According to r2SCAN meta-GGA, Np-237 Mossbauer data on CoIn₂NpO₈ in C2/m, No. 12 has an isomer shift against NpAl2 (Np) of -81 mm/s.

At the r2SCAN meta-GGA level, Np-237 Mossbauer data on RbNpSn₂Br₈ in P2/m, No. 10 shows an isomer shift against NpAl2 (Np) of 29 mm/s.

At the r2SCAN meta-GGA level, the 237Np Mössbauer spectrum of RbLiNpBr6 in P-31c shows an isomer shift against NpAl2 (Np) of -2 mm/s.

According to r2SCAN meta-GGA, the 237Np Mössbauer spectrum of Sr2NpO5(OH) in P1 has an isomer shift against NpAl2 (Np) of -78 mm/s, a quadrupole coupling (Np) of 114.41 mm/s, a field gradient Vzz (Np) of 58.5 ×10²¹ V/m² and a field gradient's asymmetry (Np) of 0.92.

At the r²SCAN+rVV10 level, Np-237 Mossbauer data on Na₂MnNpTe₄ in P2/m, No. 10 shows an isomer shift against NpAl2 (Np) of 12 mm/s.

According to r²SCAN+rVV10, Np-237 Mossbauer data on MnNpI₆ in P3̄1m, No. 162 has an isomer shift against NpAl2 (Np) of 2 mm/s.

At the r²SCAN+rVV10 level, Np-237 Mossbauer data on Rb₂CaNpTe₄ in P2/m, No. 10 shows an isomer shift against NpAl2 (Np) of 5 mm/s.

At the r²SCAN+rVV10 level, Np-237 Mossbauer data on Cs₂PaNpS₄ in P2/m, No. 10 shows an isomer shift against NpAl2 (Np) of 23 mm/s.

According to r2SCAN meta-GGA, the 237Np Mössbauer spectrum of NpBe13 in Fm-3c has an isomer shift against NpAl2 (Np) of 6 mm/s.

According to r2SCAN meta-GGA, Np-237 Mossbauer data on K₂CaNpF₈ in I4̄m2, No. 119 has an isomer shift against NpAl2 (Np) of -4 mm/s.

According to r2SCAN meta-GGA, Np-237 Mossbauer data on NaTlNpF₆ in P3̄1c, No. 163 has an isomer shift against NpAl2 (Np) of -7 mm/s.

At the r²SCAN+rVV10 level, Np-237 Mossbauer data on RbRhNpS₃ in P2₁/m, No. 11 shows an isomer shift against NpAl2 (Np) of 6 mm/s.